[PBEsol ΔSCF on r²SCAN+rVV10 geometries] amorphous HfO2 surface with OH at an areal density of 6.7 nm⁻², Ta atom (bonded to 5 Cl, and to O of the surface) of intact adsorbed TaCl5, coverage 0.84 × 10¹⁴ cm⁻² (remark: not checked against measurements; one small patch, and a learned potential made the glass; a bond of the surface opens; less sure for a transition metal in a compound): core-level Ta 4f7/2 binding-energy shift (relative to Ta bonded to 5 Cl in gaseous TaCl5) = -2.70 eV
[r²SCAN+rVV10 with HSE06 band edges] trigonal tellurium, Si substitutional (Si_Te) (remark: a further charge may be stable; this method missed its lab check): highest stable charge = 0.00 e, lowest stable charge = -2 e
[B2GP-PLYP-D3(BJ)//ωB97X-D3(BJ)] reaction TiCl2(OH)(g) + e⁻ → TiCl2(g) + OH⁺(g) + 2e⁻ (remark: not checked against measurements): thermochemical threshold energy at 0 K = 17.88 eV
[DFT (LDA)] ZrO2 with the monoclinic P21/c structure, Sr acceptors on 3.12% of the cation sublattice, O-site vacancies (1.56%) providing charge compensation, in-plane lattice fixed to the polar phase's (001) plane at +2% biaxial strain, most stable orientation of this phase, one Zr31SrO63 special quasirandom structure (remark: not checked against measurements): shortest edge of the pseudocubic cell = 5.122 Å, middle edge of the pseudocubic cell = 5.124 Å, longest edge of the pseudocubic cell = 5.327 Å
[PBEsol (partly with r²SCAN force constants) + T-matrix and Boltzmann transport] 3C-silicon carbide (F-43m, cubic), Fe substitutional on C (Fe_C), charge q = 0, off-site relaxation of Fe, quasi-interstitial beside the vacant site (remark: the same calculation in r2SCAN missed its lab check; may not be converged in the phonon mesh; from a small supercell, whose images affect the defect strongly; rough, as a distortion around the defect is nearly unstable): threshold defect concentration (lowering the lattice thermal conductivity at 300 K by 10%) = 3e+18 cm⁻³, threshold defect concentration (lowering the lattice thermal conductivity at 300 K by 50%) = 3.6e+19 cm⁻³
[ωB97M-V//ωB97X-D3(BJ)] gas-phase dissociation GaMe2(OAc)⁻ (rearranged) → GaMe2 + OAc⁻ (remark: not checked against measurements; the ion is at best metastable): dissociation energy at 0 K = 1.64 eV
[DFT-r2SCAN] H interstitial at SiO2/4H-SiC interfaces on the two polar faces, 1.2 Å into the amorphous SiO2 from interface 1, the Si face, (0001), of 4H-SiC against SiO2, bonded to 1 C at charge +2, bonded to 1 Si at charge -1, Fermi level at the VBM of 4H-SiC, against H2 molecules (remark: one site in one model; includes a wider rearrangement of the stack; not checked against measurements): formation energy (charge +2) = -1.19 eV, formation energy (charge -1) = 1.71 eV
[PBEsol on HSE06 geometries] cubic indium oxide, Co substitutional on In (Co_In), charge +1, spin 1/2, on the In site with 6 O at a mean 2.18 Å, about S6 symmetry, nucleus: O with 4 In at 2.11 to 2.24 Å, 4.02 Å from the atom with the most spin, mean of 6 alike: isotropic ¹⁷O hyperfine coupling a = -0.81 MHz, axial ¹⁷O hyperfine coupling b (A∥ = a + 2b) = -0.91 MHz, quadrupole coupling eQVzz/h of ¹⁷O = 1.64 MHz, net spin on the atom (in its Voronoi cell) = 0.004 electrons
[rev-vdW-DF2//r²SCAN+rVV10] a-SiO2 slab with 4.1 surface OH per nm², reaction O-H* + HfCl4 → O-HfCl3* + HCl at a full inhibitor layer of bis(dimethylamino)dimethylsilane (bound by SiMe2(NMe2)2 + H* → SiC4H12N* + C2H7N; 2.1 per nm²), 1.45 nm² surface unit cell (remark: not checked against measurements; one patch of a glass that a learned potential made; the slab has a lower form; the top may be a constrained point on the way into the layer): transition-state energy (relative to the separated reactants) = -0.32 eV, shift of the transition-state energy by the inhibitor (inhibited less uninhibited surface, each at its best site) = 0.15 eV
[DFT-r2SCAN] Nb impurity in the Σ5 (001) twist GB of bcc Mo, A = 0.99 nm² per solute (remark: only its sign was checked against measurements): Rice-Wang change in the work of separation per solute atom (negative if embrittling) (solute at its most stable site on either fracture surface) = 0.00 eV, change in the work of separation per area (solute at its most stable site on either fracture surface) = 0.00 J/m²
[r²SCAN-D4//PBE0-D3(BJ)] gas-phase reaction InH2Cl → InHCl + H (remark: not checked against measurements): bond dissociation enthalpy at 298 K = 277.0 kJ/mol
[DFT-HSE06] wurtzite AlN with Si on 18.8% of the cation sites and compensating vacancies on 6.25% of the cation sites, stress-free, one quasi-random Al36Si9N48 cell, single domain (remark: the same calculation in r2SCAN+rVV10 missed its lab check): piezoelectric constant d33 = 5.7 pm/V, piezoelectric constant d31 = -2.3 pm/V, piezoelectric constant d15 = -2.6 pm/V, piezoelectric constant d33,f of a clamped film (along c) = 4.38 pm/V
[ωB97M-V//ωB97X-D3(BJ)] gaseous CMe2, name: dimethylcarbon (remark: a ground state's spin is unsure): adiabatic electron affinity = 0.19 eV
[optB88-vdW//rev-vdW-DF2] Ru(acac)2(CO)2 adsorbed on Ru(0001), acac: acetylacetonate (remark: the same calculation in rev-vdW-DF2 missed its lab check on binding energies): harmonic free energy of adsorption at 10 Pa (200 °C) = -1.16 eV, harmonic free energy of adsorption at 10 Pa (300 °C) = -0.80 eV, harmonic free energy of adsorption at 10 Pa (400 °C) = -0.45 eV
[ωB97M-V//ωB97X-D3(BJ)] gas-phase dissociation BMe(AsH3)⁻ → B(AsH3)⁻ (as loosely held pieces) + CH3 (remark: not checked against measurements; the ion is at best metastable): dissociation energy at 0 K = 3.03 eV
[r²SCAN+rVV10] a bilayer of GaSe-type Ga2SSe (Se-Ga-Ga-S from the bottom) on H-MoTe2 midway between AbA BccB and AbA CaaC stacking, sites lettered from the bottom, anions in capitals, strained to a common lattice (remark: not checked against measurements): energy relative to AbA BccB stacking = 17.34 meV per unit cell, interlayer spacing between the facing atomic planes = 3.577 Å, electrostatic potential step (vacuum above minus below) = -167.6 mV
[PBEsol + Boltzmann transport with a constant mean free path] Cu5As2 (Ibam), r2SCAN structure, axes c < a < b (remark: not checked against measurements): transverse orbital magnetoresistance Δρ/ρ (averaged over three axes, with field times mean free path at 100 T nm) = 3.0 %, transverse orbital magnetoresistance Δρ/ρ (averaged over three axes, with field times mean free path at 1000 T nm) = 67 %, longitudinal orbital magnetoresistance Δρ/ρ (averaged over three axes, with field times mean free path at 100 T nm) = 2.4 %, longitudinal orbital magnetoresistance Δρ/ρ (averaged over three axes, with field times mean free path at 1000 T nm) = 40 %
[binary-encounter-Bethe (BEB) theory on Hartree-Fock orbitals with an ωB97M-V threshold] gaseous TiF(OH), name: fluoro(hydroxo)titanium (remark: not checked against measurements; Hartree-Fock's electronic state may differ from DFT's): peak total electron-impact ionization cross section = 6.23 Å², electron energy at the peak of the ionization cross section = 97 eV
[B3LYP-D4/C-PCM with no outer waters] aqueous-phase [Si(C2H3O2)2(OH)2], tetrahedral, singlet, ligand bound by 2 carboxyl O; ligand, in any protonation state: acetate: bond length from Si to the ligand's carboxyl O = 1.667 Å, bond length from Si to hydroxide = 1.612 Å
[rev-vdW-DF2] the reaction NH2* + O* → NH* + OH* on W(110) (remark: this method missed its lab check): activation barrier from the separately adsorbed reactants = 1.12 eV
[DFT (LDA)] TiO2 (anatase), (100) film at -1% biaxial strain, space group Imma, the ideal anatase cell's axes, single domain at 0 K and fixed strain (remark: the same calculation in r2SCAN+rVV10 missed its lab check): mean static permittivity = 44.0, static permittivity normal to the film = 60.4, static permittivity along a = 60.4, static permittivity along b = 45.3, static permittivity along c = 26.2
[DFT-r2SCAN] amorphous indium-zinc oxide (2:1 In:Zn), O atom (bonded to 3 In and 1 Zn at 1.97 to 2.27 Å), non-defective cell, melt-quench realization 2 (remark: such values missed their lab check; a learned potential made the glass; the sign means little, as η is near 1): quadrupole coupling C_Q of ¹⁷O = -2.24 MHz, field-gradient asymmetry η = 0.97
[RPBE//r²SCAN+rVV10] Ge(110) surface with each topmost Ge atom bonded to one H atom, etch step (*Ge)(*GeH)2GeH + HF(g) + H2O(g) → (*Ge)(*GeH)GeHF + *GeH2 + H2O(g) (HF breaking the Ge-Ge chain bond, with H2O as the proton's relay), 1.36 nm² supercell (remark: r2SCAN+rVV10 missed its lab check on barriers; a lower path may exist): activation barrier (from the adsorbed state) = 2.35 eV, transition-state energy (relative to the separated reactants) = 2.08 eV, reverse barrier (from the adsorbed products) = 1.13 eV
[ωB97M-V//ωB97X-D3(BJ)] gas-phase ion-pair formation e⁻ + Zr(NEtMe)3 → Zr(NEtMe)2⁺ (rearranged) + NEtMe⁻ + e⁻ (remark: not checked against measurements): thermochemical threshold energy at 0 K = 8.29 eV